First-principles data

## Ge4Se3S (space group No. 2), Cu interstitial, an ordered alloy, with the pure elements as reservoirs
r2SCAN+rVV10 with HSE06 band edges results
remark: a lower state may be missing; not checked against measurements
formation energy with the Fermi level at midgap: 0.81 eV
stable charge state q at midgap E_F: 1 e

## Ge, substitutional Gd impurity, with the pure elements as reservoirs
rev-vdW-DF2 with HSE06 band edges results
remark: an unsure finite-size correction; the guest's 4f shell is frozen; not checked against measurements
formation energy with the Fermi level at midgap: 0.88 eV
stable charge state q at midgap E_F: -1 e

## beta-Ga2O3, substitutional Pb impurity at the Ga site, on the 4i site with 6 O neighbours at a mean 2.00 Å, with the pure elements as reservoirs
HSE06 results
remark: not checked against measurements
formation energy with the Fermi level at midgap: 3.38 eV
stable charge state q at midgap E_F: 1 e
formation energy at the VBM for charge state +1: 1.27 eV
formation energy at the VBM for charge state -1: 8.09 eV

## monoclinic ZrO2 (space group No. 14), substitutional Ba impurity at the Zr site, with the pure elements as reservoirs
rev-vdW-DF2 with HSE06 band edges results
remark: not converged with the cell's size; not checked against measurements
formation energy with the Fermi level at midgap: 5.93 eV
stable charge state q at midgap E_F: -2 e